Computed values

formula	symmetry	case	method	remark	result
CH2F2* on Rh(100)	-	-	rev-vdW-DF2	-	zero-point energy change on adsorption 0.02 eV; net Bader charge on the adsorbate -0.05 e; work function change on adsorption (one adsorbate per 1.16 nm²) -0.39 eV; highest harmonic wavenumber of the adsorbate 3021 cm-1
BaZrO3	Pm-3m	cubic perovskite structure, in tension along [100], other stresses relaxed	DFT (r2SCAN)	past the first instability in r2SCAN	strain energy (at 20% tensile strain) 271.7 meV/atom; strain energy (at 22.5% tensile strain) 319.3 meV/atom; strain energy (at 25% tensile strain) 366.7 meV/atom; strain energy (at 27.5% tensile strain) 413.3 meV/atom
Al(C2H5)Br* → Al(C2H5)* + Br* step on Al-terminated D0₂₃-ZrAl3(110)	-	-	r²SCAN+rVV10//rev-vdW-DF2	the same calculation in rev-vdW-DF2 missed its lab check	activation barrier from the adsorbed reactant 0.09 eV
theta-aluminum oxide	-	magnesium–hydrogen defect pair (Mg_Al–H_i), charge -1, spin 1/2, on the Al site with 6 O at a mean 1.93 Å, about C1 symmetry, nucleus: Al with 4 O at 1.77 to 1.79 Å and 1 H at 1.99 Å, 1.99 Å from the atom with the most spin	hybrid DFT (HSE06)	this charge is never the stable one; the sign means little, as η is near 1	quadrupole coupling eQVzz/h of ²⁷Al 5.03 MHz; field-gradient asymmetry η 0.98
the reactant complex of the gas-phase ligand exchange RhCl3 + SiH2I2 → RhCl2I + SiH2ClI	-	singlet	PW6B95-D3(BJ)//ωB97X-D3(BJ)	not checked against measurements; a ground state's spin is unsure	enthalpy at 298 K relative to the separated reactants -99.5 kJ/mol
(Be, Ti) co-doped layered hexagonal GaN with 16.7% Be and 16.7% Ti on the cation sites, layers held flat	-	stress-free, one quasi-random Ga32Be8Ti8N48 cell	DFT (PBEsol)	not checked against measurements	energy relative to the wurtzite phase 290.3 meV per formula unit
gaseous MgCl(NEtMe)⁻	-	doublet, anion of: chloro(ethylmethylamido)magnesium	ωB97X-D3(BJ)	-	Mg-Cl distance 2.319 Å; Mg-N distance 1.964 Å; Cl-Mg-N angle 115 degrees
H_i in a-Ga-Sn-O (Ga:Sn = 1:1)	-	charge -1, with H bonded to Sn at 1.67 Å, Ga at 1.72 Å, and 2.23 Å from the nearest O	DFT (r2SCAN)	a learned potential made the glass; this method's wavenumbers just missed their lab check	highest harmonic wavenumber of H 2306 cm-1; Bader charge of H -0.40 e
Mo (molybdenum)	Im-3m	ordered Ti-for-Mo substitution (1 per 16 Mo sites), neutral Mo15Ti cell of symmetry Pm-3m, in tension along [100], other stresses relaxed	DFT (PBEsol)	not checked against measurements; earlier instabilities weren't tested; too small to tell from the k-mesh's error	change in the ideal tensile strength from the pure host's 0.6 %
short-circuited Mo(110)/Hf0.5Zr0.5O2(001)/Mo(110) capacitor with a polar Pca2_1 film	-	8 cation planes thick, ordered alloy, bcc Mo strained to fit the film, abrupt single-domain model, polarization counted from cubic fluorite, with V in place of all the outermost cations and 1/2 O added for each outermost cation at its top interface, at the top electrode	RPBE on r²SCAN+rVV10 geometries	the same calculation in r2SCAN+rVV10 missed its lab check; sensitive to spin; includes any change in the interface's bonding	change in the electron barrier on polarization switching (pointing away from the electrode minus toward it) -0.11 eV
reactant complex (RC) for the abstraction Ta(CH3)3Cl2(g) + F(g) → Ta(CH2)(CH3)2Cl2(g) + HF(g)	-	doublet	r²SCAN-D4//ωB97X-D3(BJ)	not checked against measurements	enthalpy at 298 K relative to the separated reactants -329.7 kJ/mol
reaction Rh(CH2CHCH2)(CO)2* → Rh(CH2CHCH2)(CO)* + CO* on Si-terminated MnP-type RhSi(011) (axes b < a < c) precovered with 7.6 I per nm²	-	1.58 nm² cell	rev-vdW-DF2	this method missed its lab check on clean surfaces' barriers	energy of the transition state relative to the gas-phase reactant 0.54 eV
a-SiO2 functionalized with OH at 4.1 groups/nm²	-	O atom (in C3H7O2V; bonded to V) of the adsorbed product of the step O-H* + O-VO(OiPr)2* → (O)2VO(OiPr)* + iPrOH (earlier: VO(OiPr)3 binds at O-H and loses OiPr as iPrOH), coverage 0.69 per nm²	r²SCAN ΔSCF on r²SCAN+rVV10 geometries	not checked against measurements; one small patch, and a learned potential made the glass; the surface is metastable, as it has a lower form; the product may have lower forms	core-level O 1s binding-energy shift (relative to O bonded to V in gaseous VO(OiPr)3) 0.81 eV; initial-state part of the O 1s shift (relative to O bonded to V in gaseous VO(OiPr)3) 1.34 eV; final-state (screening) part of the O 1s shift (relative to O bonded to V in gaseous VO(OiPr)3) -0.53 eV
extra O atom at an interstitial site near the amorphous Al2O3/amorphous In3GaZn2O8 interface	-	3.6 Å into the amorphous Al2O3 from interface 1, bonded to 1 Al + 1 In + 1 O at charge +1, bonded to 3 Al at charge -2	hybrid DFT (HSE06)	one site in one model; not converged with the cell's size; this method missed its lab check	effective correlation energy U (charge -1) -0.24 eV
RuSi (ruthenium monosilicide)	Pm-3m	vacancy-assisted lanthanum migration, on Si's site, paired with a vacancy of Si	PBEsol on r²SCAN geometries	not checked against measurements	solute-vacancy binding energy (positive if they attract) 0.06 eV
an extra Ti atom in organosilicate glass (SiCOH) with two methyl groups to three Si	-	charge 0, mean over cells' lowest sites	PBEsol on r²SCAN geometries	not checked against measurements; the glass is a bond-switching model; this method may prefer other sites	solution energy (against bulk Ti) 2.64 eV; solution energy (against a free Ti atom) -3.19 eV
aqueous-phase reaction of GeH3-OH with F⁻ that breaks the Ge–O bond	-	3 further explicit waters, etchant at 1 mol/L, associative path	LC-ωPBE-D3(BJ)/SMD//B3LYP-D4	this method missed its lab check; no saddle was found, so a constrained structure stands in for it; in ωB97M-V/SMD it lies below a neighboring minimum, so is no barrier from that side; a structure keeps a stray imaginary mode	Gibbs energy of the second transition state relative to the separated reactants (Ge-O breaks and H transfer, 25 °C) 85.1 kJ/mol
InGaZnO4	P2/m	Sn on Ga's site next to W on In's site, with its cations ordered, on the In site with 6 O neighbours at a mean 2.19 Å, net spin 1 μB at charge +3 and 2 μB at charge +2	HISS	the same atoms are lower as another defect; the pair isn't bound at some charges	mass-weighted displacement ΔQ between the charge states (+3/+2) 2.71 amu^½ Å; largest displacement of an atom between the charge states (+3/+2) 0.13 Å
Na interstitial in a-W50Si20N30	-	relaxed from the largest voids, mean over sites	DFT (r2SCAN)	a learned potential made the glass	Bader charge of Na (at the easiest hop's saddle) 0.78 e; Bader volume of Na (at the easiest hop's saddle) 6.9 Å³; magnetic moment of Na (at the easiest hop's saddle) 0 μB; distance from Na to its nearest atom (at the easiest hop's saddle) 2.21 Å
gaseous Ru(Me-amd)(CO)	-	name: carbonyl(N,N'-dimethylacetamidinato)ruthenium	binary-encounter-Bethe (BEB) theory on G0W0 levels//ωB97X-D3(BJ)	not checked against measurements	peak total electron-impact ionization cross section 26.9 Å²; electron energy at the peak of the ionization cross section 74 eV
baddeleyite-type hafnia	-	silicon–titanium defect pair (Si_Hf–Ti_Hf), charge +1, spin 1/2, about C1 symmetry, nucleus: O with 3 Hf at 2.04 to 2.14 Å, 4.8 Å from the atom with the most spin	r²SCAN on HSE06 geometries	a lower, rearranged state exists; in a test radical the isotropic part was over 25% off the all-electron value	isotropic ¹⁷O hyperfine coupling a -6.93 MHz; axial ¹⁷O hyperfine coupling b (A∥ = a + 2b) -5.67 MHz
Si(100)-(2×1) passivated with one F per dimer atom (two per dimer)	-	etch step (*Ge)(*Si)(*SiF)SiF + F(g) → (*Si)(*SiF)SiF2 + *Ge• (F• breaking the Si-Ge back bond, from the Si side; Ge in place of one of the site's Si neighbours), 1.18 nm² cell	HSE06-D3(BJ)//r²SCAN+rVV10 with a ωB97M-V cluster correction	not checked against measurements; its electronic state is in doubt	reaction energy (from the separated reactants to the product) -3.76 eV
a-InZnO (In:Zn = 2:1)	-	Zn atom (bonded to 4 O at 1.94 to 2.08 Å), defect-free, quenched sample 4	LAK on r²SCAN geometries	such values missed their lab check; a learned potential made the glass; the sign means little, as η is near 1	quadrupole coupling C_Q of ⁶⁷Zn 18.6 MHz
bare ruthenium (0001) substrate	-	band of the bend of CH bonded to two C and Ru (mixed with the C-C stretch of CH bonded to two C and Ru; the 4th highest in wavenumber of 7 such; one mode per cell) at the reacting site after the step C5H5* → C5H4* + H* (earlier: Cp is adsorbed alone), 1.0 nm² cell	r²SCAN+rVV10	not checked against measurements; the product may have lower forms	infrared intensity (per cell, field normal to the surface) 0.0 km/mol
reaction Ir(acac)(CO)2* → Ir(CH3C(O)CHC(CH2)O)(CO)2* + H* on Ir(100)	-	acac: acetylacetonate	harmonic transition-state theory on r²SCAN+rVV10//rev-vdW-DF2	the same calculation in rev-vdW-DF2 missed its lab check on barriers; it probably has a faster way to split	log10 of the forward rate constant in s⁻¹ (200 °C) 8.4; log10 of the forward rate constant in s⁻¹ (300 °C) 9.1; log10 of the forward rate constant in s⁻¹ (400 °C) 9.7; log10 of the backward rate constant in s⁻¹ (300 °C, per site at unit coverages) -1.1; log10 of the reaction probability per collision from the gas (300 °C) 0.0
clean MgO(100) surface	-	F atom (bonded to C; F-C 1.37 Å) of intact adsorbed hexafluorobutadiene, coverage 0.71 per nm²	r²SCAN ΔSCF on r²SCAN+rVV10 geometries	its lab check passed, but had no case like this; at best metastable, as a reacted form is lower	core-level F 1s binding energy (from the vacuum level of the adsorbate-free surface, calibrated to one measured line) 690.93 eV
gaseous BCl2(NiPr2)	-	name: dichloro(diisopropylamino)borane	G0W0@ωB97X-D3(BJ)//ωB97X-D3(BJ)	-	binding energy of occupied level 13 (counted from the highest, with levels of like energy grouped) 15.2 eV; binding energy of occupied level 14 (counted from the highest, with levels of like energy grouped) 15.8 eV; binding energy of occupied level 15 (counted from the highest, with levels of like energy grouped) 16.6 eV; binding energy of occupied level 16 (counted from the highest, with levels of like energy grouped) 17.2 eV; binding energy of occupied level 17 (counted from the highest, with levels of like energy grouped) 19.4 eV
In-Ga-Zn oxide (amorphous, 1:2:1 metal atomic ratio)	-	Ga atom (bonded to 4 O; 3.58 Å from the defect) at an O vacancy with one H 2.3 Å away (charge -1; as H on metal; the missing O was bonded to 1 In, 2 Ga and 1 Zn; the metals nearest to the vacant site are Ga at 1.6 Å, In at 1.7 Å, Ga at 2.5 Å, Zn at 2.6 Å and In at 3.7 Å)	DFT (r2SCAN)	such values missed their lab check; a learned potential made the glass; metals trap two of the electrons, and in HSE06 such forms are almost never as stable as charge +1	quadrupole coupling C_Q of ⁷¹Ga 23.7 MHz; field-gradient asymmetry η 0.35
InN:Sn (P63mc, [Sn] = 2.0×10²¹ cm⁻³, 6.25% of In sites)	-	periodic array of neutral dopants, at the undoped r2SCAN lattice, no spin-orbit coupling	DFT (r2SCAN)	the same calculation in HSE06 missed its lab check	rise of the absorption edge (undoped host with as many electrons in jellium) 2.300 eV; optical effective mass (undoped host with as many electrons in jellium) 0.577 m_e; unscreened plasma energy (undoped host with as many electrons in jellium) 2.19 eV
β-Si3N4(0001) slab capped with 6.0 NH2/nm² and 6.0 NH/nm²	-	etch step (*N)SiF3 + HCl(g) + NH3(g) → *NH + NH3(g) + SiClF3(g) (HCl breaking the last Si-N back bond, with NH3 as the proton's relay; once the site has reacted with 2 HF), 1.50 nm² cell	rev-vdW-DF2//r²SCAN+rVV10	r2SCAN+rVV10 missed its lab check on barriers; a higher saddle may lie on the way	transition-state energy (relative to the separated reactants) -0.47 eV; reverse barrier (from the adsorbed products) 0.98 eV
In-Ga-Zn oxide (amorphous, 4:1:1 metal atomic ratio)	-	In atom (neighbours O at 2.04, 2.09, 2.15 and 2.16 Å; H at 1.86 Å; nearest metal Ga at 3.15 Å; 1.86 Å from the defect) at interstitial H (charge -1; as H on metal; nearest metals In at 1.9 Å, In at 2.0 Å, In at 2.7 Å, In at 2.9 Å and In at 3.5 Å)	LAK ΔSCF on r²SCAN geometries	not checked against measurements; a learned potential made the glass; usually not the lowest form at this charge; without the cell's charged background, about 0.2 eV higher per unit of positive charge	core-level In 3d binding-energy shift (relative to its element's mean in the defect-free film) -0.12 eV
reaction HfNCl3* + H* → HfNCl2* + HCl* on the Hf/N-terminated HfN(100) surface	-	-	harmonic transition-state theory on optB88-vdW//rev-vdW-DF2	the same calculation in rev-vdW-DF2 missed its lab check on barriers; freeing the products takes more than this barrier; a much lower path may exist; the path's real top is probably higher; only an estimate, as no saddle converged; a reactant or product has no intact minimum	log10 of the forward rate constant in s⁻¹ (200 °C, per site at unit coverages) -17.5; log10 of the forward rate constant in s⁻¹ (300 °C, per site at unit coverages) -12.1; log10 of the forward rate constant in s⁻¹ (400 °C, per site at unit coverages) -8.4